formula  symmetry  case  theory  theoretical band-gap energy [eV]  measured
monoclinic ScAlB2N4  #6  -  HSE  3.58  -
KInS3  Cmc21  -  BEEF-vdW  0.94  -
tetragonal Nb3Ru  #123  -  WC  0.00  -
SrCa3Cl8  Pm-3m  -  evGW@r²SCAN  8.45  -
cubic YPdP  #216  -  r²SCANh  1.08  -
orthorhombic barium disilicide  -  (010) biaxial strain, ε∥ = +1.6%, ε⊥ = 0  GLLB-SC  1.82  unstrained BaSi2 (Pnma): band gap = 1.3 eV
monoclinic LuSbI6  #5  (001) biaxial strain, ε∥ = +2%, ε⊥ = 0  RS-DDH  3.53  -
hexagonal Zr3C2As  #194  in the Ti3C2As lattice  r²SCAN  0.00  -
tetragonal ordered MgS0.5Se0.5  #122  -  HSE  3.99  -
orthorhombic Ca2BiInS5  #36  -  HSE  2.38  -
CaMgTe2  R-3m  -2.4% biaxial strain in the (0001) plane  r²SCAN  1.97  -
tetragonal ordered Mg0.4Zn0.6O  #119  pressurized to 3 GPa  r²SCAN  1.94  Mg0.4Zn0.6O (alloy, wurtzite, P63mc): optical gap = 4.35 eV (film, 298 K, approximate, excitonic absorption edge, barrier layers, optical transmittance)
orthorhombic Y2Se2Te  #71  -  GGA-PBEsol  1.24  -
rhombohedral Sc2SnS  #166  -  HSE  0.00  -
WPt2  Immm  -1.5% uniaxial strain along [100]  SCAN+rVV10  0.00  -
β-silicon nitride  -  +1.5% (0001) biaxial strain  DFT-LDA  4.28  unstrained Si3N4 (amorphous): band gap = 5.0 eV (approximate value)
Sn6S2Se3Te  P2/m  -  HSE  0.00  -
cubic sodium arsenide (Na3As)  #221  -  r²SCAN  0.56  -
orthorhombic zirconium molybdate (ZrMo2O8)  #31  +1% strain applied along the [001] axis  r²SCAN  3.63  -
Hf2ZrSSe5  Cm  -  HSE06+D3(BJ)  0.83  -
Ta2MoB4  Immm  -  HSE  0.00  -
chalcopyrite zinc silicon arsenide  -  pressurized to 0.5 GPa  GGA-PBEsol  1.02  ZnSiAs2 (chalcopyrite, I-42d) at ambient pressure: band gap = 1.74 eV (298 K, pseudodirect)
orthorhombic Hf2ZrTi3Nb3Ga3  #35  -  HSE  0.00  -
Mg3Y4Al  P4/mmm  -  optB86b-vdW  0.00  -